Simulation summary

Ti5Pt4Al (space group P4/mmm); PBEsol; volume per atom: 15.4 Å³ per atom